DFT results

[PBEsol] CdNZr3 (No. 63): enthalpy of formation = -0.92 eV/atom
[SCAN+rVV10] Co4Ni3Ir (P2/m) (remark: doubtful: it includes the strain energy of another functional's geometry): enthalpy of formation = -0.01 eV/atom